{"compound": "potassium bromide", "space_group": "F-43m, No. 216", "method": "PBEsol", "ΔE relative to the B1 phase [meV/atom]": 116.1}
{"compound": "Ga4PBi2Sb", "space_group": "I-42m, No. 121", "method": "PET-MAD-S 1.6 (machine-learned potential)", "cell volume per atom [Å³/atom]": 27.9}
{"compound": "Li2GeWSe6", "space_group": "R3, No. 146", "system": "on the lattice of Li2GeWS6", "method": "PBEsol", "⟨dNN⟩ [angstrom]": 2.425, "avg. NN distance at the Se site (4 neighbors) [angstrom]": 2.522}
{"compound": "Mg2Cu3O5", "space_group": "I-4m2", "method": "MACE-MPA-0 (machine-learned potential)", "isotropic shear modulus μ (Hill approximation) [GPa]": 24.85, "isotropic Young's modulus in the Voigt–Reuss–Hill (VRH) scheme [GPa]": 69.60, "second-order elastic constant C11 [GPa]": 185.6, "second-order elastic constant C12 [GPa]": 84.43, "second-order elastic constant C13 [GPa]": 112.3, "second-order elastic constant C33 [GPa]": 110.9}